* CdFe$_4$P$_4$S in I4/mmm: DFT-PBEsol volume 17 Å³/atom
* cubic InAs in F$\bar{4}$3m, (111)-plane biaxial strain: +1.2%: PBEsol+D3(BJ) lowest optical phonon at the zone centre (negative if imaginary) 219.6 cm⁻¹